Calculated properties

Within rev-vdW-DF2, N2 on Ru(0001) precovered with C6H10 (2,3-dimethylbutadiene) at 1.3 per nm² (1.59 nm² cell, dmbd: 2,3-dimethylbutadiene) is found to have a minimum bond length from adsorbed-species nitrogen to surface ruthenium of 1.94 angstrom and a d(N–N) in the adsorbate of 1.13 angstrom.